Calculated properties

CoNbO4 (space group C2/m), (110) surface, 3.6 Å film
functional: PET-MAD-S 1.6 (machine-learned potential)
surface energy: 0.8 J/m2

ZrHf3O8 (space group Pmm2)
functional: GGA-PBE
volume: 21 Å³ per atom